DFT results

With rev-vdW-DF2, we obtain for HCOOH* → CHOH* + O* on Mo(110) (remark: not checked against measurements) a ΔrE for separately adsorbed species of -1.13 eV.
With optB88-vdW//rev-vdW-DF2, we obtain for the surface reaction H₂O* + Cl* ⟶ HCl* + OH* on the Al/Ir-terminated IrAl(110) slab (remark: not checked against measurements) a ΔrE for separately adsorbed species of 0.72 eV.
Calculations on the reaction Si-O + HCl → Si-Cl + H-O of one molecule with one Si-O bond in 7 at.% F-doped silica glass (SiOF) modeled as Si₃₆F₈O₆₈ (lowest identified by screening such bonds) with r2SCAN on r2SCAN+rVV10 geometries (remark: the same calculation in r2SCAN+rVV10 missed its lab check on reaction energies; the glass is a bond-switching model) yield a ΔrE relative to the infinitely separated molecule and glass, negative if exoergic of -0.02 eV.
With optB88-vdW//r2SCAN+rVV10, we obtain for the reaction MoCl5 → MoCl4* + Cl* at a full inhibitor layer of butylphosphonic acid (bound by BuPO3H2 → PC4H10O3* + ½ H2; 5.4 per nm²), less one molecule per cell, on pristine Cu(111) (surface cell area 1.48 nm²) (remark: not checked against measurements; the inhibitors move aside, over an unknown barrier; the reference layer relaxed to a lower form) an adsorbed-product state energy with respect to the isolated reactants of -0.91 eV.
Calculations on the reaction AlEt3 → AlEt2* + Et* (AlEt3 = triethylaluminium) on pristine W(110) (surface cell area 1.13 nm²) with r2SCAN+rVV10 (remark: not checked against measurements) yield an adsorbed-product state energy with respect to the isolated reactants of -3.36 eV.
Calculations on scission of surface-bound CH₃C(C)NCCHN into surface-bound CH₃C(C)NC and HCN on the Al/Co termination of CoAl(110) with RPBE//rev-vdW-DF2 (remark: not checked against measurements; the program warned about an electronic state) yield a ΔrE for separately adsorbed species of -0.53 eV.
Calculations on the reaction Si-Si + NH3 → Si-NH2 + H-Si of one molecule with one Si-Si bond in Si₄₄O₆₆ model of amorphous SiOₓ with x = 1.5 (at one 2.36 Å bond picked for a low product, with the attacked Si bonded to 2 O and 2 Si, and the leaving Si to 2 O and 2 Si at angles of 97°, 115° and 117° to the bond) with PBE0-D3(BJ) on r2SCAN+rVV10 geometries (remark: the same calculation in r2SCAN+rVV10 missed its lab check on reaction energies; the glass is a bond-switching model) yield a ΔrE relative to the infinitely separated molecule and glass, negative if exoergic of -1.57 eV.
Calculations on the reaction Al(CH3)3* → Al(CH3)2* + CH3* on Al-terminated γ-TiAl(110) with rev-vdW-DF2 (remark: this method puts whole depositions too far uphill) yield a ΔrE for separately adsorbed species of 0.12 eV.